1. LaPtGaO6 (P312): MACE-MPA-0 (machine-learned potential) elastic stiffness constant C44 47.84 GPa, Poisson's ratio from the Hill-averaged bulk and shear moduli 0.349, longitudinal wave speed cL in a polycrystal 5.124 km s⁻¹, aggregate shear-wave velocity VS 2.465 km s⁻¹, Debye temperature derived from elastic moduli 345.2 K
2. Fe3Ni5 (R-3m): PET-OMat-S (machine-learned potential) elastic stiffness constant C44 73.44 GPa, Poisson's ratio from the Hill-averaged bulk and shear moduli 0.295, longitudinal wave speed cL in a polycrystal 5.618 km s⁻¹, aggregate shear-wave velocity VS 3.031 km s⁻¹, Debye temperature derived from elastic moduli 451.7 K
3. RbKHgTe (F-43m): PBEsol elastic stiffness constant C44 12.29 GPa, Poisson's ratio from the Hill-averaged bulk and shear moduli 0.257, longitudinal wave speed cL in a polycrystal 2.367 km s⁻¹, aggregate shear-wave velocity VS 1.354 km s⁻¹, Debye temperature derived from elastic moduli 135.8 K
4. NpI3 (P63/m): PET-OMat-S+D3(BJ) (machine-learned potential) (remark: not the ground state) elastic stiffness constant C44 27.28 GPa, Poisson's ratio from the Hill-averaged bulk and shear moduli 0.286, longitudinal wave speed cL in a polycrystal 2.551 km s⁻¹, aggregate shear-wave velocity VS 1.396 km s⁻¹, Debye temperature derived from elastic moduli 140.2 K
5. HfPdGa (P-62m): r2SCAN elastic stiffness constant C44 91.67 GPa, Poisson's ratio from the Hill-averaged bulk and shear moduli 0.307, longitudinal wave speed cL in a polycrystal 4.667 km s⁻¹, aggregate shear-wave velocity VS 2.462 km s⁻¹, Debye temperature derived from elastic moduli 318.3 K
6. Ta2WMoN4 (P3m1): PET-OMAD-S (machine-learned potential) elastic stiffness constant C44 236.9 GPa, Poisson's ratio from the Hill-averaged bulk and shear moduli 0.230, longitudinal wave speed cL in a polycrystal 6.714 km s⁻¹, aggregate shear-wave velocity VS 3.977 km s⁻¹, Debye temperature derived from elastic moduli 603.2 K
7. Sc8Sn4TeSe3 (R-3m): r2SCAN elastic stiffness constant C44 55.68 GPa, Poisson's ratio from the Hill-averaged bulk and shear moduli 0.285, longitudinal wave speed cL in a polycrystal 4.631 km s⁻¹, aggregate shear-wave velocity VS 2.541 km s⁻¹, Debye temperature derived from elastic moduli 293.4 K
8. L12 Ni3Ge (Pm-3m): HISS elastic stiffness constant C44 120.8 GPa, Poisson's ratio from the Hill-averaged bulk and shear moduli 0.315, longitudinal wave speed cL in a polycrystal 6.032 km s⁻¹, aggregate shear-wave velocity VS 3.135 km s⁻¹, Debye temperature derived from elastic moduli 472.6 K [measured: C44 103 GPa (L12)]
9. Nb4C3P (R-3m): PET-OMat-S (machine-learned potential) elastic stiffness constant C44 116.1 GPa, Poisson's ratio from the Hill-averaged bulk and shear moduli 0.292, longitudinal wave speed cL in a polycrystal 7.341 km s⁻¹, aggregate shear-wave velocity VS 3.980 km s⁻¹, Debye temperature derived from elastic moduli 566.9 K
10. HfV3In2C2 (P3m1): PET-OMAD-S (machine-learned potential) elastic stiffness constant C44 91.59 GPa, Poisson's ratio from the Hill-averaged bulk and shear moduli 0.245, longitudinal wave speed cL in a polycrystal 5.389 km s⁻¹, aggregate shear-wave velocity VS 3.132 km s⁻¹, Debye temperature derived from elastic moduli 429.4 K
11. NbGeC2 (P3m1): SevenNet-l3i5 (machine-learned potential) elastic stiffness constant C44 48.59 GPa, Poisson's ratio from the Hill-averaged bulk and shear moduli 0.332, longitudinal wave speed cL in a polycrystal 6.744 km s⁻¹, aggregate shear-wave velocity VS 3.382 km s⁻¹, Debye temperature derived from elastic moduli 475.4 K
12. Lu2Ni2O7 (Fd-3m): PBEsol elastic stiffness constant C44 121.3 GPa, aggregate shear-wave velocity VS 3.661 km s⁻¹, Debye temperature derived from elastic moduli 558.3 K